Calculated properties

the gas-phase dissociation Sb(OH)(OiPr)2⁺ → Sb(OiPr)2 + OH⁺ | ωB97M-V//ωB97X-D3(BJ) (remark: not checked against measurements) | dissociation energy at 0 K: 7.88 eV
α-phase PdCl2(110), reaction Pd(CF3COO)* + Cl* → Pd vacancy + PdCl(CF3COO)(g) at a top Pd atom (originally bonded to 4 Cl), periodic surface cell, 1.55 nm² in area | HSE06-D3(BJ)//r2SCAN+rVV10 (remark: not checked against measurements) | desorption energy of the etch product: 4.94 eV
RuAl (space group Pm-3m), randomly placed interstitial B atoms, 6.1 per 100 lattice sites | PBEsol | root-mean-square displacement of the atoms from their lattice sites: 0.20 Å | largest principal strain against the perfect crystal at equal volume (in any cell, uncertain by up to 2 points): 1.5 % | mean number of Al neighbors of an interstitial: 2 | mean number of Ru neighbors of an interstitial: 4
InP (space group F-43m), perfect screw dislocation, Burgers vector 1/2⟨110⟩, line along ⟨110⟩, core structure: shuffle set, in the middle of a six-membered ring, dipole array with cores 20 Å apart | dielectric-dependent r2SCAN hybrid on r2SCAN geometries (remark: not checked against measurements) | line energy (core and elastic parts): 0.710 eV/Å
α-WB (space group I4_1/amd) | r2SCAN + SOC (remark: not checked against measurements) | electron-phonon coupling constant λ: 0.471 | transport electron-phonon coupling constant λ_tr (along a): 0.546 | transport electron-phonon coupling constant λ_tr (along c): 0.458 | logarithmic average phonon energy ω_log: 24.6 meV
antiferrodistortive SrTiO3, Cd_Ti defect, charge -1, spin 1/2, about C1 symmetry, nucleus: Cd with 6 O at 2.14 to 2.22 Å, part of the defect, 4.38 Å from the atom with the most spin | HSE06 (remark: this charge is never the stable one; some of the distortion may be the host's own; the isotropic part lacks core polarization) | isotropic ¹¹¹Cd hyperfine coupling a: 62.5 MHz | axial ¹¹¹Cd hyperfine coupling b (A∥ = a + 2b): -17.6 MHz
reactant complex of the gas-phase abstraction Si(CH3)3(N(CH3)2) + Cl → Si(CH3)3(N(CH2)(CH3)) + HCl, doublet state | PBE0-D3(BJ)//ωB97X-D3(BJ) (remark: not checked against measurements) | enthalpy at 298 K relative to the separated reactants: -108.9 kJ/mol
adsorbed atomic H on Si-terminated, (112)-oriented tetragonal WSi2 predosed with F to a coverage of 12.1 × 10¹⁴ atoms/cm², slab area 1.24 × 10⁻¹⁴ cm² per cell | r2SCAN+rVV10//rev-vdW-DF2 (remark: the same calculation in rev-vdW-DF2 missed its lab check on clean surfaces; the surface itself rearranges; the layer has a lower arrangement that the search missed; the search may have missed a lower arrangement of the layer; may include a further rebuilding of the surface) | formation energy (against H2(g)): -0.55 eV | change in adsorption energy from the clean surface (positive if weaker): 0.13 eV
Mg in place of one Ru atom in the top plane of the stepped Ru(10-15) surface | RPBE on rescaled rev-vdW-DF2 geometries (remark: the same calculation in rev-vdW-DF2 missed its lab check on pure metals) | substitution energy (Mg taken from solid Mg, Ru returned to solid Ru): -1.19 eV | segregation energy (from the like site 3.9 Å deep, negative if this site is favored): -1.63 eV
H/GaN(000-1), reaction SiH2Cl2(g) + H* → SiH2Cl* + HCl(g) (exchange with a surface group; the molecule's Cl atom bonds to the surface group's H atom, and the rest of the molecule stays on the surface) at a surface N atom, 75% H coverage of the top-layer atoms, lateral cell area 1.05 nm² | rev-vdW-DF2//r2SCAN+rVV10 (remark: not checked against measurements; the products lie above the transition state; the saddle covers only part of the step) | activation barrier (from the adsorbed state): 0.09 eV | transition-state energy (relative to the separated reactants): -1.45 eV | overall barrier (largest rise from any state to a later one, desorption included): 1.82 eV
breakdown of CoH(PF3)3 already adsorbed on cobalt (0001) into CoH(PF3)2* and PF3* | r2SCAN+rVV10//rev-vdW-DF2 (remark: the same calculation in rev-vdW-DF2 missed its lab check) | activation barrier from the adsorbed reactant: 0.56 eV
c-BN, (S_N + Va_B) complex, charge -1, spin 1/2, about C3v symmetry, nucleus: N with 4 B at 1.55 to 1.60 Å, 4.81 Å from the atom with the most spin, mean of 3 alike | r2SCAN on HSE06 geometries | quadrupole coupling eQVzz/h of ¹⁴N: -0.24 MHz | net spin on the atom (in its Voronoi cell): 0.014 electrons
rhenium cluster (n = 4) on a monolayer MoS2 support, lowest-lying isomer found, unreacted with the support | r2SCAN+rVV10 (remark: this method missed its lab check; the intact adatom is only metastable; rests on an intact structure that is metastable against reacting with the surface) | binding energy per atom against isolated adatoms (positive if bound): 2.71 eV | energy to detach one atom as an isolated adatom: 4.37 eV
β-Si3N4 (space group P63/m), Tc on Si's site, charge +1, spin 1, about Cs symmetry, nucleus: N with 2 Si at 1.76 Å and 1 Tc at 1.92 Å, 1.92 Å from the atom with the most spin | DD-PBE0 on HSE06 geometries | isotropic ¹⁴N hyperfine coupling a: -1.20 MHz | axial ¹⁴N hyperfine coupling b (A∥ = a + 2b): 2.86 MHz | quadrupole coupling eQVzz/h of ¹⁴N: -1.55 MHz | net spin on the atom (in its Voronoi cell): 0.140 electrons
initially bare α-Al2O3(1-102), after replacing 0.8 O per nm² by S, reaction O(surface) + 1/2 S2(g) → S(surface) + 1/2 O2(g), periodic surface cell, 1.22 nm² in area | RPBE//r2SCAN+rVV10 (remark: not checked against measurements) | mean reaction energy (from zero up to this coverage): 2.21 eV
gas-phase dissociative electron attachment e⁻ + La(NH2)(OEt)2 → La(OEt)2 + NH2⁻ | B2GP-PLYP-D3(BJ)//ωB97X-D3(BJ) (remark: not checked against measurements) | thermochemical threshold energy at 0 K: 3.15 eV